1. a-Si3N4 with 4.3 NH2 sites and 4.3 NH sites per nm² of surface, N atom (bonded to 2 C, and to Si of the surface) of intact adsorbed pyridine, coverage 0.86 per nm²: r2SCAN on r2SCAN+rVV10 geometries (remark: one small patch, and a learned potential made the glass; the surface is metastable, as it has a lower form) initial-state Bader charge of N (no core hole) -1.39 e
2. wurtzite AlN [P6_3mc, #186], vacancy–sulfur defect pair (V_{N}–S_{N}), charge 0, atom: N with 4 Al at 1.84 to 1.90 Å, 3.2 Å from the defect: r2SCAN meta-GGA ground-state partial charge on nitrogen from Bader analysis -2.41 e, Δq_Bader(N) relative to the pristine bulk -0.01 e
3. α-cristobalite SiO2(101) with 4.9 Q³ silanols/nm², N atom (in C6H16MoN3; bonded to 2 C and Mo) of the adsorbed product of the step O-Mo(NtBu)2(NMe2)* → O-Mo(NtBu)(NMe2)(NH)* + Me2C=CH2 (earlier: Mo(NtBu)2(NMe2)2 binds at O-H and loses NMe2 as HNMe2), coverage 0.61 per nm²: r2SCAN on r2SCAN+rVV10 geometries (remark: the product may have lower forms) initial-state Bader charge of N (no core hole) -1.21 e, Bader charge of N with the core hole (hole charge included) -1.16 e, gain in QTAIM electron population of the adsorbate due to the core hole (exaggerates the charge transfer) 0.14
4. alpha-GaN, titanium substitutional on gallium, charge +1: r2SCAN meta-GGA mean Bader charge on 4 N atoms at 1.9 Å from the defect centre -1.60 e, mean Bader charge on 12 Ga atoms at 3.2 Å from the defect centre 1.62 e, q_Bader(N) for one atom 3.2 Å from the defect center -1.62 e